DFT results

amorphous InGaZnO4, O atom (bonded to 3 In and 1 Ga; 2.93 Å from the defect) at interstitial H (charge +1; as a hydroxyl; nearest metals In at 2.5 Å, Ga at 2.5 Å, Zn at 2.5 Å, In at 2.5 Å and In at 3.0 Å) by HSE06 on r²SCAN geometries (remark: such values missed their lab check; a learned potential made the glass; the sign means little, as η is near 1) -> quadrupole coupling C_Q of ¹⁷O 1.79 MHz